At the r2SCAN with a full core hole level, an O atom (neighbours Ga at 1.83 Å (which has 4 O), Zn at 2.00 Å (4 O), In at 2.11 Å (5 O); 2.72 Å from the defect) at an O vacancy (charge 0; the missing O was bonded to 2 In and 2 Zn; nearest metals Zn at 1.8 Å, In at 1.9 Å, Zn at 2.1 Å, In at 2.4 Å and Ga at 3.4 Å) in non-crystalline In–Ga–Zn oxide with [In]:[Ga]:[Zn] = 4:2:3 (1 eV broadening, energies calibrated against the measured ZnO peak) (remark: not checked against measurements; a learned potential made the glass) shows an O K-edge XANES peak height (absolute cross section, peak 1 of 5) of 0.73 Mb, an O K-edge XAS peak cross-section (peak 2 of 5) of 0.71 Mb, a photoabsorption cross-section σ at the 3rd of 5 O K-edge peaks of 0.65 Mb, an O K-edge XAS intensity at the top of peak 4 of 5 (as a cross section) of 0.58 Mb and an O K-edge XAS intensity at the top of peak 5 of 5 (as a cross section) of 0.45 Mb.
According to r2SCAN+rVV10//rev-vdW-DF2, the reaction Si3H8* → SiH3SiH2SiH2* + H* on Si-terminated PtSi(011) (axes b < a < c) precovered with 5.1 F per nm² (1.58 nm² cell) (remark: not checked against measurements; it may split as it lands) has a surface reaction energy ΔE, each adsorbate in its own cell of -0.01 eV.
According to optB88-vdW//rev-vdW-DF2, the reaction HfCp2Cl2* → HfCpCl2* + (Cp)* on Hf/N-terminated HfN(100) (remark: this method puts whole depositions too far uphill) has a surface reaction energy ΔE, each adsorbate in its own cell of -1.53 eV.
According to PBEsol on HSE06 geometries, B on C's site next to Sc on Si's site in 4H-SiC (space group P63mc) (4H polytype, charge -1, spin 1/2, on the hexagonal site of C and the quasi-cubic site of Si, about Cs symmetry, nucleus: Si with 3 C at 1.88 to 1.89 Å and 1 B at 1.90 Å, 1.9 Å from the atom with the most spin, mean of 2 alike) has a spin density integrated over the atom's Voronoi cell of 0.013 electrons.
According to optB88-vdW//rev-vdW-DF2, the reaction Ni(tmeda)* → Ni* + tmeda* on Si-terminated NiSi2(111) precovered with 5.2 Cl per nm² (1.15 nm² cell, tmeda: tetramethylethylenediamine) (remark: the same calculation in rev-vdW-DF2 missed its lab check on clean surfaces' barriers) has a reaction barrier measured from the adsorbed reactant of 0.82 eV, an E<sub>TS</sub> − E(separately adsorbed products) of 0.69 eV and a change in apparent activation energy relative to the clean surface, both measured from the gas phase of 0.11 eV.
At the rev-vdW-DF2 on r2SCAN+rVV10 geometries level, one P atom on an unsupported monolayer of h-BN perforated by a six-atom, one-ring pore with 6 singly H-capped rim atoms (remark: barely checked against measurements; a lower state that displaces an atom of the sheet isn't counted) shows an energy required to remove the atom from its most stable site to the free-atom state of 0.61 eV and an energy of the most stable site referenced to the pristine-sheet adatom of -0.45 eV.
At the r2SCAN+rVV10 level, the reaction O-Zr(C5H5)(NMe2)2* + O → O-Zr(C5H5)(NMe2)(NMeCH2)* + OH (hydrogen abstraction by a radical; following O-H* + ZrCp(NMe2)3 → O-Zr(C5H5)(NMe2)2* + HNMe2; the grafted Zr is bonded to one O of the surface) on low-cristobalite SiO<sub>2</sub>(101) carrying 4.9 single (Q³) SiOH groups per 100 Å² (A<sub>cell</sub> = 1.63 nm²) shows a calculated electronic gap of the thin slab model with its surface states prior to the reaction step of 4.05 eV and a calculated E<sub>gap</sub> (thin slab, incl. surface states, after reaction, any gas product removed) of 1.43 eV.
According to PBEsol ΔSCF on r2SCAN+rVV10 geometries, a C atom (in C14H17Ru; bonded to H, 2 C and Ru; one of 7 alike) of the adsorbed product of the step Ru(EtCp)2 → C14H17Ru* + H* (Ru(EtCp)2 dissociates at a C-H bond of an ethyl's CH3) on 0.25 ML O(hcp)/Ru(0001)-(2×2) (surface concentration Γ = 0.99 nm⁻²) (remark: not checked against measurements; the product may have lower forms) has a core-level C 1s binding-energy shift (relative to C bonded to H, 2 C and Ru in gaseous Ru(EtCp)2, the lower in binding energy of 2 such, after adding the adsorbate-free surface's work function) of -0.18 eV.